DFT results

| Formula | Space group | Theory | Volume [Å³ per atom] |
|---|---|---|---|
| Ba5CAs2 | P1 | r2SCAN | 39.3 |